DFT results

Bi12GeO20 (I23, no. 197); r2SCAN; centroid of the Bi-projected phonon DOS: 105 cm^-1; centroid of the Ge-projected phonon DOS: 280 cm^-1; centroid of the O-projected phonon DOS: 371 cm^-1
quartz-type BPO4 (P3121); r2SCAN (remark: signs depend on the cell's orientation); e11: 0.14 C/m²; e14: 0.03 C/m²